First-principles data

r2SCAN run on Nb2Ru5CuB2 (space group P4/mbm) finished: energy of formation = -0.4 eV per atom
r2SCAN+rVV10 run on orthorhombic Sr2GaGeSe5 (space group Cmc2_1, #36) finished: quadrupole coupling size (Ge) = 29.0 MHz, highest NQR line (Ge) = 4.83 MHz
r2SCAN run on cubic Pb2GdAl3O8 (space group Pn-3m, #224) finished: electrons per atom (filled shells, Pb 6s) = 1.8, band centre from the valence band top (filled shells, Pb 6s) = -5.45 eV, electrons per atom (filled shells, Pb 6p) = 0.9, band centre from the valence band top (filled shells, Pb 6p) = -2.30 eV, electrons per atom (filled shells, Gd 5d) = 1.1, band centre from the valence band top (filled shells, Gd 5d) = -2.38 eV
r2SCAN+rVV10 run on rhombohedral KTlAl2Cl8 (space group R-3, #148) finished: electrons per atom (filled shells, Cl 3p) = 5.5, band centre from the valence band top (filled shells, Cl 3p) = -1.22 eV
r2SCAN run on rhombohedral Sc4Pd2AuGa (space group R-3m, #166) finished: absorption of a small sphere in water (400 to 700 nm) = 24 μm²/μm³, absorption of a small sphere in water (700 to 1350 nm) = 9.6 μm²/μm³
r2SCAN + spin-orbit coupling run on tetragonal MoMnPt6 (space group P4/mmm, #123) finished: magnetic anisotropy constant = 1.14 MJ/m³, magnetic anisotropy energy = 0.87 meV per magnetic atom, magnetic anisotropy field = 5.2 T, magnetic hardness parameter = 2.15, bound on the energy product = 62 kJ/m³, spin magnetisation = 0.56 T
r2SCAN run on V6MoRh5 (space group P2/m) finished: states at the Fermi level = 0.74 per eV per atom
r2SCAN+rVV10 run on monoclinic Cs2USe3 (space group C2/m, #12) finished: largest spin moment within a sphere = 2.01 μB
r2SCAN run on hexagonal BaCuP (space group P-6m2, #187) finished: shear modulus = 41.5 GPa, Young's modulus = 102 GPa, Poisson ratio = 0.23, density = 5.53 g/cm³, hydrostatic bulk modulus = 63.4 GPa, universal anisotropy index = 0.11
r2SCAN run on tetragonal AcRuSiH (space group P4/nmm, #129) finished: mean Bader basin volume (Ac) = 24.8 Å³, mean Bader basin volume (Ru) = 19.9 Å³, mean Bader basin volume (Si) = 18.8 Å³, mean Bader basin volume (H) = 10.4 Å³
r2SCAN+rVV10 run on orthorhombic Ba2AlSb2 (space group Ibam, #72) finished: elastic constant (C44) = 9.9 GPa, elastic constant (C55) = 13.0 GPa, elastic constant (C66) = 11.3 GPa
r2SCAN run on hexagonal ZrNbAlC (space group P-6m2, #187) finished: volume = 16 Å³ per atom